{"compound": "isolated slab with 8 metal-atom layers built from bulk P21/c Hf0.5Zr0.5O2 in the (-101) orientation", "system": "Hf planes alternating with Zr planes, HCl coverage: 1 per 35 Å² cell on each face", "method": "r2SCAN+rVV10", "remark": "not checked against measurements", "average Bader charge per cation in cation layer 1 from each surface, both sides averaged [e]": 2.63, "average Bader charge per cation in cation layer 2 from each surface, both sides averaged [e]": 2.67, "average Bader charge per cation in cation layer 3 from each surface, both sides averaged [e]": 2.66, "average Bader charge per cation in cation layer 4 from each surface, both sides averaged [e]": 2.66}